Simulation summary

1. hydroxylated monoclinic HfO$_{2}$(-111) surface (2.3 terminal OH/nm², 2.3 bridging OH/nm²), C atom (bonded to 3 H and Si; one of 3 alike) of intact adsorbed SiHMe3, adsorption density 0.76 nm⁻²: HSE06 ΔSCF on r2SCAN+rVV10 geometries (remark: not checked against measurements) core-level C 1s binding-energy shift (relative to C bonded to 3 H and Si in gaseous SiHMe3) -0.31 eV
2. cubic Sc2O3 (Ia-3), interstitial Cu, in the growth that favours it most, with chemical potentials relative to the elements of 0 eV for Cu: r2SCAN with HSE06 band edges (remark: a lower state may be missing; the guest may have taken a host atom's site; not checked against measurements) ΔE$_{f}$(q = -1) with the Fermi energy at the VBM 9.55 eV